Computed values

Within r2SCAN, Ni4 Sb2 Y1 (P4₂/mnm, tetragonal) is found to have a Fermi-level DOS including spin-orbit effects of 0.65 per eV per atom.

Within r2SCAN+rVV10, Bi3 Ni1 (P2₁/m, monoclinic) is found to have a Fermi-level DOS including spin-orbit effects of 0.43 per eV per atom.

Within r2SCAN, Hf5 Mg3 (Pmm2, orthorhombic) is found to have a Fermi-level DOS including spin-orbit effects of 0.66 per eV per atom and a SOC-corrected cohesive energy of 4.34 eV/atom.

La3Mg2Sn4 (C2/m) was studied in r2SCAN, where its Fermi-level DOS including spin-orbit effects equals 0.42 per eV per atom.

Co3 Ir1 La8 (Cm, monoclinic) was studied in r2SCAN, where its Fermi-level DOS including spin-orbit effects equals 0.72 per eV per atom and its SOC-corrected cohesive energy equals 4.32 eV/atom.

Ir5 Mg1 Ti4 (P4/mmm, tetragonal) was studied in r2SCAN, where its Fermi-level DOS including spin-orbit effects equals 0.59 per eV per atom and its SOC-corrected cohesive energy equals 6.10 eV/atom.

Co1 I5 Rb2 (I4mm, tetragonal) was studied in r2SCAN+U+rVV10, where its Fermi-level DOS including spin-orbit effects equals 0.13 per eV per atom.

Ba6IrAg (P-31c) was studied in r2SCAN, where its Fermi-level DOS including spin-orbit effects equals 0.74 per eV per atom.

Au4 Ca2 Ga3 Mn1 (P4̄m2, tetragonal) was studied in r2SCAN, where its Fermi-level DOS including spin-orbit effects equals 0.42 per eV per atom.

Cu1 La2 Pd1 Pt1 (P2₁/m, monoclinic) was studied in r2SCAN, where its Fermi-level DOS including spin-orbit effects equals 0.56 per eV per atom.

Within r2SCAN, FePtCu2 (Pmm2) is found to have a Fermi-level DOS including spin-orbit effects of 0.48 per eV per atom and a SOC-corrected cohesive energy of 4.48 eV/atom.

UCo4B4 (P42/nmc) was studied in r2SCAN, where its Fermi-level DOS including spin-orbit effects equals 0.52 per eV per atom.

Within r2SCAN, In1 Pa1 Tc1 (C2/m, monoclinic) is found to have a Fermi-level DOS including spin-orbit effects of 0.56 per eV per atom.

Within r2SCAN, Hf2 Pd1 W1 (P4/mmm, tetragonal) is found to have a Fermi-level DOS including spin-orbit effects of 0.63 per eV per atom.

Within r2SCAN, LiIrB (Fddd) is found to have a Fermi-level DOS including spin-orbit effects of 0.09 per eV per atom and a SOC-corrected cohesive energy of 5.28 eV/atom.

Hf2 Ni1 Zr1 (P4/mmm, tetragonal) was studied in r2SCAN, where its Fermi-level DOS including spin-orbit effects equals 0.91 per eV per atom and its SOC-corrected cohesive energy equals 5.74 eV/atom.

Within r2SCAN+rVV10, K3 Pu1 Se6 Th2 (C2/m, monoclinic) is found to have a Fermi-level DOS including spin-orbit effects of 0.38 per eV per atom.

Within r2SCAN, ScPt3Zn2 (P-3m1) is found to have a Fermi-level DOS including spin-orbit effects of 0.48 per eV per atom and a SOC-corrected cohesive energy of 4.54 eV/atom.

Pt1 S1 Sc4 Se2 (P2/m, monoclinic) was studied in r2SCAN, where its Fermi-level DOS including spin-orbit effects equals 0.58 per eV per atom.

Cu1 Ge3 Ir4 Y2 (P4̄m2, tetragonal) was studied in r2SCAN, where its Fermi-level DOS including spin-orbit effects equals 0.53 per eV per atom.

Ba2 In1 Pt4 Sn1 (P3̄m1, trigonal) was studied in r2SCAN, where its Fermi-level DOS including spin-orbit effects equals 0.43 per eV per atom.

Sb1 Te2 (P3̄m1, trigonal) was studied in r2SCAN+rVV10, where its Fermi-level DOS including spin-orbit effects equals 0.69 per eV per atom.

Within r2SCAN, Al1 Ga2 Ge2 Pt1 Sc3 (Amm2, orthorhombic) is found to have a Fermi-level DOS including spin-orbit effects of 0.45 per eV per atom.

Within r2SCAN, MnPt9Zn2 (P4/mmm) is found to have a Fermi-level DOS including spin-orbit effects of 0.78 per eV per atom and a SOC-corrected cohesive energy of 4.77 eV/atom.

Within r2SCAN, In5 Pt2 Sc4 (P2/m, monoclinic) is found to have a Fermi-level DOS including spin-orbit effects of 0.50 per eV per atom.

Within r2SCAN, YV6Sn4Ge2 (P6/mmm) is found to have a Fermi-level DOS including spin-orbit effects of 0.46 per eV per atom.

Within r2SCAN+rVV10, As2 Si1 Te3 Y6 (C2/m, monoclinic) is found to have a Fermi-level DOS including spin-orbit effects of 0.33 per eV per atom.

Within r2SCAN+rVV10, Ge1 La4 N1 Sb1 (Cmcm, orthorhombic) is found to have a Fermi-level DOS including spin-orbit effects of 0.55 per eV per atom.

Ir2 Mg1 V1 (P4/mmm, tetragonal) was studied in r2SCAN, where its Fermi-level DOS including spin-orbit effects equals 0.62 per eV per atom and its SOC-corrected cohesive energy equals 5.31 eV/atom.

Within r2SCAN, Ir1 Ni2 (Immm, orthorhombic) is found to have a Fermi-level DOS including spin-orbit effects of 0.87 per eV per atom and a SOC-corrected cohesive energy of 5.17 eV/atom.

Within r2SCAN, Fe1 Ga2 Ir2 Mn1 Ti2 (P4̄m2, tetragonal) is found to have a Fermi-level DOS including spin-orbit effects of 0.43 per eV per atom.

Cr1 Ir1 P2 Sr1 (I4̄m2, tetragonal) was studied in r2SCAN, where its Fermi-level DOS including spin-orbit effects equals 0.35 per eV per atom.